Calculated properties

[LDA] AlInTi4C2 (P-6m2), Zn incorporated on the Al sublattice, substituted fraction x = 1/4: lattice constant a = 3.048 Å, c = 13.70 Å, average nearest-neighbor distance at the 12-coordinate dopant site = 2.942 Å, per-atom volume change ΔV/V_0 = -0.087 %
[PBEsol] IrTiSi2 (P2_1/m): lattice constant a = 4.643 Å, unit-cell parameter b = 3.988 Å, c = 6.103 Å, ρ = 8.829 g cm⁻³, mean NN distance = 2.426 Å, interaxial angle β in the conventional cell = 99.47 °
[r2SCAN] Pb2SnSeTe2 (P-3m1): lattice constant a = 4.500 Å, c = 11.01 Å, ρ = 7.456 g cm⁻³, mean NN distance = 3.146 Å, closest atom–atom distance = 3.111 Å
[PBE] copper gallium sulfide (P3m1), at a (0001) biaxial strain of -4.5%: lattice constant a = 3.645 Å, c = 6.382 Å
[r2SCAN] Pt7TiSi8 (Pm): lattice constant a = 8.243 Å, unit-cell parameter b = 3.584 Å, c = 8.248 Å
[PBE] NbCo2 (I41/amd), Mn substituting for Co, under -1% of biaxial strain in the (001) plane, 6.25% Mn: lattice constant a = 4.703 Å, c = 6.813 Å, average nearest-neighbor distance at the 6-coordinate dopant site = 2.356 Å, per-atom volume change ΔV/V_0 = 0.368 %
[r2SCAN] Nb2TaC3 (P-3m1): lattice constant a = 3.167 Å, c = 7.751 Å
[PBEsol] fcc nickel: lattice constant a = 3.463 Å, ρ = 9.383 g cm⁻³, mean NN distance = 2.449 Å, Ni–neighbour distance averaged over the 12 closest atoms = 2.449 Å [measured: a = 3.517 Å (fcc), density 8.9 g/cm³ (fcc, 298 K)]
[PBEsol] V2H (I41/amd): lattice constant a = 5.808 Å, c = 6.614 Å [measured: a = 6.001, c = 6.619 Å (β1, tetragonal)]
[PBEsol] WN (P63/mmc): lattice constant a = 2.823 Å, c = 5.751 Å, ρ = 16.55 g cm⁻³, mean NN distance = 2.173 Å, closest atom–atom distance = 2.173 Å [measured: WN (phase not stated): density 15940 kg/m³, or 15.94 g/cm³]
[PBE] zinc-blende GaSb (F-43m): lattice constant a = 6.214 Å [measured: a = 6.095 Å (298 K)]
[PBE] stishovite (silica), P incorporated on the O sublattice, doped at 1 in 16, biaxially strained by +1% in the (001) plane: lattice constant a = 4.276 Å, c = 2.787 Å, average nearest-neighbor distance at the 3-coordinate dopant site = 2.049 Å, per-atom volume change ΔV/V_0 = 4.057 %
[PBE+D3(BJ)] Ga3InTeSe3 (P3m1), Sn incorporated on the In sublattice, substituted fraction x = 1/4: lattice constant a = 3.915 Å, c = 16.27 Å, average nearest-neighbor distance at the 4-coordinate dopant site = 2.772 Å, per-atom volume change ΔV/V_0 = 0.157 %
[r2SCAN] A15 V3Si (Pm-3n), Mo substituting for V, 1 in 24: lattice constant a = 4.691 Å, average nearest-neighbor distance at the 14-coordinate dopant site = 2.746 Å, per-atom volume change ΔV/V_0 = 0.552 %
[PBEsol] CuAl2-type NiTa2, Co incorporated on the Ni sublattice, substituted fraction x = 1/8: lattice constant a = 6.148 Å, c = 4.825 Å, average nearest-neighbor distance at the 10-coordinate dopant site = 2.561 Å, per-atom volume change ΔV/V_0 = -0.116 %
[PBE] InPd (P4/mmm), Hg incorporated on the In sublattice, 12.5% Hg doping, +1% biaxial strain in the (001) plane: lattice constant a = 3.339 Å, c = 3.254 Å, average nearest-neighbor distance at the 8-coordinate dopant site = 2.942 Å, per-atom volume change ΔV/V_0 = -0.123 %